Simulation summary

| formula | system | functional | remark | Ga 1s BE shift (initial state only) vs. mean Ga BE of the defect-free film [eV] | initial-state gallium 1s core-electron binding energy minus that of the same atom without the defect [eV] |
|---|---|---|---|---|---|
| amorphous Ga-Zn oxide (Ga:Zn = 1:1) | Ga atom (bonded to 5 O; 2.83 Å from the defect) at interstitial H (charge -1; as a hydroxyl; nearest metals Ga at 2.4 Å, Zn at 2.5 Å, Zn at 2.5 Å, Ga at 2.8 Å and Ga at 3.0 Å) | r2SCAN | not checked against measurements; a learned potential made the glass; metals trap two of the electrons; without the cell's charged background, about 0.2 eV higher per unit of positive charge; with the core hole its sign may differ | -0.26 | -0.06 |